Crystal & Symmetry & Functional & Result \\
\hline
orthorhombic Ga4Bi2O9 & P21212 & r2SCAN & net moment 0.00 μB per atom \\
orthorhombic SnAg2K2Te4 & Fmm2 & the study of doping limits (r2SCAN+rVV10, against HSE06's band edges) & n-type doping limit below the conduction-band bottom 0.40 eV; p-type doping limit above the valence-band top 0.16 eV \\
orthorhombic Hg2PdK3 & Pnma & r2SCAN & density 4.80 g/cm³; energy above competing phases 17 meV/atom; cohesive energy 1.48 eV/atom; states at Fermi level 0.32 per eV per atom \\
triclinic AuSi29N40 & P1 & r2SCAN & bulk modulus 238 GPa \\